Calculated properties

We ran r2SCAN on V6PdGe [Pm-3] and found that its ΔE_f is -0.25 eV atom⁻¹. As measured, PtSi (Pnma) has a work function of 4.97 eV. When the (111) surface of orthorhombic PtSi [Pnma] is calculated with r2SCAN, the work function φ is 5.14 eV. When spinel CuInSnS₄ [Imma] is calculated with r2SCAN, the κ_L along a at 300 K (BTE, r2SCAN) is 4.26 W m-1 K-1, the r2SCAN lattice thermal conductivity κ_L in the b direction at 300 K from the phonon Boltzmann equation is 3.25 W m-1 K-1, the c-axis κ_lat at 300 K from first-principles Boltzmann transport (r²SCAN) is 4.01 W m-1 K-1, the phonon mean free path at 50% cumulative lattice thermal conductivity at 300 K (BTE, r2SCAN) is 81.1 nm, the direction-averaged phonon thermal conductivity of the isotopically pure crystal at 300 K from the Boltzmann transport equation with r2SCAN is 3.86 W m-1 K-1 and the four-phonon (4ph) share of scattering among the phonons responsible for heat transport at 300 K from the Peierls–Boltzmann equation in r2SCAN is 11.9 %. When CaSn₂O₃ [Pnma] is calculated with r2SCAN+rVV10, the bulk modulus K is 32 GPa.